Computed values

[HSE06] KCu2SnF8 [#2]: sizes of the largest moments within atomic spheres (Cu) = 0.43 μB
[HSE06] Li2CdUCl8 [#10]: sizes of the largest moments within atomic spheres (U) = 1.86 μB
[HSE06] CsAgBiBr6 [C2]: sizes of the largest moments within atomic spheres (Ag) = 0.34 μB, sizes of the largest moments within atomic spheres (Br) = 0.13 μB
[HSE06] BaSr7Mn2Ti6O24 [#38]: sizes of the largest moments within atomic spheres (Mn) = 2.60 μB
[HSE06] CaMn3Cl8 [#166]: sizes of the largest moments within atomic spheres (Mn) = 4.51 μB
[HSE06] Ra2MnCmO6 [#225]: sizes of the largest moments within atomic spheres (Cm) = 5.91 μB, sizes of the largest moments within atomic spheres (Mn) = 2.94 μB, sizes of the largest moments within atomic spheres (O) = 0.14 μB
[HSE06] Rb2IrCl6 [#225]: sizes of the largest moments within atomic spheres (Ir) = 0.62 μB
[HSE06] NaBiMnCl6 [#163]: sizes of the largest moments within atomic spheres (Mn) = 4.50 μB
[HSE06] MnAl2I6Br2 [#12]: sizes of the largest moments within atomic spheres (Mn) = 4.62 μB
[HSE06] Li4GaCr3O8 [#10]: sizes of the largest moments within atomic spheres (Cr) = 2.45 μB
[HSE06] MgMnCl6 [#5]: sizes of the largest moments within atomic spheres (Mn) = 3.18 μB
[HSE06] Mn3O2F4 [#31]: sizes of the largest moments within atomic spheres (Mn) = 4.10 μB, sizes of the largest moments within atomic spheres (F) = 0.11 μB
[HSE06] gamma-FeO(OH) [Cmc21]: sizes of the largest moments within atomic spheres (Fe) = 4.02 μB, sizes of the largest moments within atomic spheres (O) = 0.18 μB [expt.: FeO(OH) (α (goethite), Pnma): ordered moment 4 μB (for Fe)]
[HSE06] Tl3UI2F6 [C2/m]: sizes of the largest moments within atomic spheres (U) = 0.86 μB
[HSE06] Rb2KAgF5 [C2/m]: sizes of the largest moments within atomic spheres (Ag) = 0.57 μB
[HSE06] Rb2Mn2InCl7 [I4/mmm]: sizes of the largest moments within atomic spheres (Mn) = 4.44 μB